Simulation summary

r2SCAN+D3(BJ)-ATM predicts that YScInN3 (yttrium scandium indium nitride) (Imm2, no. 44) has a Hill-averaged shear modulus GH of 112.7 GPa, a Young's modulus (Voigt–Reuss–Hill average) of 281.7 GPa, a ν (Hill average) of 0.250, a longitudinal sound velocity vl (polycrystalline) of 7.338 km s⁻¹ and a speed of sound (shear waves, polycrystal) of 4.239 km s⁻¹.
MACE-MPA-0+D3(BJ) (machine-learned potential) predicts that a sheet of SnSSe (C2/m) (2 layers) has a cleavage energy of 0.38 J/m^2.